Q: What does PBEsol give for an isolated sheet of boron nitride (BN) (both in-plane lattice constants changed by +1%)?
A: The electron affinity is 1.37 eV.

Task: estimate the PBEsol result for an isolated sheet of platinum ditelluride (PtTe2) (both in-plane lattice constants changed by +4%).
Answer: electron affinity 4.23 eV

Task: estimate the r2SCAN result for an isolated sheet of WRe2S3Se3 (remark: doubtful).
Answer: electron affinity 4.30 eV

Task: estimate the LDA result for a sheet of MgGeBr6.
Answer: electron affinity 5.60 eV

Task: estimate the revPBE+D3 result for an isolated sheet of SnSb2Te4 (both in-plane lattice constants changed by +1.5%).
Answer: electron affinity 4.15 eV

Q: What does SCAN give for a sheet of GeO?
A: The electron affinity is 2.97 eV.

Task: estimate the PBEsol result for an isolated sheet of V2MoS6.
Answer: electron affinity 5.86 eV

Q: What does HSE06@PBE give for an isolated sheet of BiSbS3 (uniaxial strain of -0.75% in the sheet plane, transverse to the shortest primitive vector) (remark: doubtful)?
A: The electron affinity is 4.92 eV.

Q: What does PBE give for an isolated sheet of Hf3S5Se?
A: The electron affinity is 5.06 eV.

Task: estimate the PBEsol result for an isolated sheet of CdPb5O6 (uniaxial strain of -0.5% in the sheet plane, transverse to the shortest primitive vector).
Answer: electron affinity 2.28 eV

Task: estimate the r2SCAN result for an isolated sheet of LaYGeI2 (remark: doubtful).
Answer: electron affinity 4.45 eV

Task: estimate the revPBE result for a sheet of CrOCl (+0.8% biaxial strain in its plane).
Answer: electron affinity 4.69 eV